{"formula": "bare Ge(100), with buckled dimers (p(2×2))", "case": "Ga atom (in C4H10Ga; bonded to 2 C, and to 2 Ge of the surface) of reacted GaEt3 (split into C4H10Ga (on Ge) and C2H5 (on Ge)), coverage 0.78 per nm²", "xc": "r2SCAN ΔSCF on r2SCAN+rVV10 geometries", "remark": "not checked against measurements; other products may be lower", "Ga 2p3/2 core-level shift (CLS) vs. gas-phase TEGa Ga bonded to 3 C [eV]": -1.80, "initial-state part of the Ga 2p3/2 shift (relative to Ga bonded to 3 C in gaseous GaEt3) [eV]": 0.72, "final-state (screening) part of the Ga 2p3/2 shift (relative to Ga bonded to 3 C in gaseous GaEt3) [eV]": -2.52}
{"formula": "beta-Ga2O3 (010) (clean surface)", "case": "surface Ga atom (bonded to 3 O, and to N of the adsorbate; level with the adsorbate-free surface's top heavy atom) beside the adsorbed product of the step NH3 → NH2* + H* (NH3 dissociates at a bond to H), coverage 0.73 per nm²", "xc": "HSE06 ΔSCF on r2SCAN+rVV10 geometries", "remark": "its lab check passed, but had no case like this; the surface is metastable, as it has a lower form; the product may have lower forms", "binding energy offset of the gallium 2p3/2 photoemission peak from the substrate's own peak [eV]": -0.11}
{"formula": "bare GaAs (110) substrate", "case": "surface Ga atom (bonded to 2 As, and to F and N of the adsorbate; 0.2 Å below the adsorbate-free surface's top heavy atom) beside reacted NF3 (split into FN (on As and Ga) and 2 × F (on Ga)), coverage 0.74 per nm²", "xc": "HSE06 ΔSCF on r2SCAN+rVV10 geometries", "remark": "its lab check passed, but had no case like this; other products may be lower", "binding energy offset of the gallium 2p3/2 photoemission peak from the substrate's own peak [eV]": -0.05}
{"formula": "OH-terminated bixbyite In2O3(111) with a bridging OH density of 3.4 nm⁻²", "case": "Ga atom (in C2H6Ga; bonded to 2 C, and to 2 O of the surface) of the adsorbed product of the step O-H* + GaMe3 → O-GaMe2* + CH4, coverage 0.56 per nm²", "xc": "PBEsol ΔSCF on r2SCAN+rVV10 geometries", "remark": "not checked against measurements; the product may have lower forms", "Ga 2p3/2 core-level shift with respect to Ga bound to 3 C in gaseous Ga(CH3)3 [eV]": -2.12}
{"formula": "pristine monoclinic HfO2(001)", "case": "Ga atom (bonded to 3 C, and to O of the surface) of intact adsorbed GaMe3, coverage 0.95 per nm²", "xc": "r2SCAN ΔSCF on r2SCAN+rVV10 geometries", "remark": "not checked against measurements; the surface is metastable, as it has a lower form", "Ga 2p3/2 core-level shift with respect to Ga bound to 3 C in gaseous Ga(CH3)3 [eV]": -1.04, "initial-state effect on the Ga 2p3/2 CLBE shift, referenced to Ga bonded to 3 C in GaMe3 vapor [eV]": 0.29, "final-state relaxation contribution to the Ga 2p3/2 XPS shift relative to Ga bonded to 3 C in the gas-phase GaMe3 molecule [eV]": -1.33}
{"formula": "uncovered (110) face of tantalum", "case": "Ga atom (in CH3Ga; bonded to C, and to 3 Ta of the surface) of reacted GaMe3 (split into CH3Ga (on Ta) and 2 × CH3 (on Ta)), coverage 0.81 per nm²", "xc": "RPBE ΔSCF on r2SCAN+rVV10 geometries", "remark": "not checked against measurements; other products may be lower", "work-function-corrected Ga 2p3/2 core-level shift relative to Ga bonded to 3 C in gaseous GaMe3 (adsorbate-free surface Φ added) [eV]": -2.33}